DFT results

Zr4TiIn5 (P4/mmm, no. 123), (110) face, slab thickness = 6.5 Å; HSE06 hybrid DFT; calculated bandgap: 0.0 eV
HfPd2Si2 (I4/mmm, no. 139); r2SCAN meta-GGA; calculated bandgap: 0.0 eV
ZrO2I2 (P-1); r2SCAN+D3(BJ); calculated bandgap: 2.5 eV
LiLuS2 (R-3m, no. 166); HSE06 hybrid DFT; calculated bandgap: 3.0 eV
Ti5CrRh4 (P4/mmm, no. 123), (110) face, slab thickness = 4.2 Å; HSE12; calculated bandgap: 0.0 eV
rutile lead dioxide, (100) face, slab thickness = 10.0 Å; GW (G₀W₀@r2SCAN); calculated bandgap: 1.4 eV; vs measured: bulk PbO2 (β, P42/mnm): optical gap 1.7 eV
Ta2W (I4/mmm, no. 139), (001) face, slab thickness = 14.6 Å; r2SCAN meta-GGA; calculated bandgap: 0.0 eV
Hf3Zn2In (P4/mmm, no. 123), (110) face, slab thickness = 8.5 Å; HSE06 hybrid DFT; calculated bandgap: 0.0 eV
hexagonal tungsten disilicide; HSE06 hybrid DFT; calculated bandgap: 0.5 eV; vs measured: WSi2 (hexagonal, P6222): band gap 0.4 eV (film, thermal gap from intrinsic region above 800 K, metastable phase, sheet resistivity vs temperature)
PbCd3S4 (Cm); HSE06 hybrid DFT; calculated bandgap: 2.0 eV
Ag2TlAsS4 (I222, no. 23), (010) face, slab thickness = 10.2 Å; HISS; calculated bandgap: 2.4 eV
MgSn4Te5 (I4/m, no. 87); HSE06 hybrid DFT; calculated bandgap: 0.4 eV